DFT results

Compound  Case  Method  Remark  Energy of removal at the most favourable site found, using surface ligands where any are needed [eV]
initially bare Si(111)-(2×2) adatom–rest-atom surface after adsorption of 3.9 HF per nm²  removal of one surface atom as SiF2(g), surface area of 1.53 nm² per cell  RPBE//r2SCAN+rVV10  not checked against measurements; a rebuilt layer, which a real surface needn't reach; an upper bound  1.81
initially bare 4H-SiC(11-20), after adsorbing 22.4 H per nm²  removal of one surface atom as SiH3(g), 1.07 nm² cell  r2SCAN+rVV10  not checked against measurements; a rebuilt layer, which a real surface needn't reach; an upper bound  3.41
Cl-adsorbed diamond(100) (θ = 4.0 Cl/nm², clean starting surface: 2×1, symmetric dimers)  removal of one surface atom as CCl(g), surface area of 1.01 nm² per cell  r2SCAN+rVV10  not checked against measurements; an upper bound; its electronic state is in doubt; r2SCAN+rVV10's magnetism here may be an artefact  8.40
germanium (100)-(2×1) with a single hydrogen on each dimer atom, after 0.8 H per nm² are replaced by fluorine  removal of one surface atom as GeF(g), surface area of 1.28 nm² per cell  rev-vdW-DF2//r2SCAN+rVV10  not checked against measurements; an upper bound  4.28
GaN(0001) at θ(F) = 0.75 ML with respect to top-layer Ga, with 3.8 × 10¹⁴ HF cm⁻² adsorbed  removal of one surface atom as GaF3(g), surface area of 1.05 nm² per cell  r2SCAN+rVV10  not checked against measurements; a rebuilt layer, which a real surface needn't reach; an upper bound; the polar slab has an unscreened field  4.72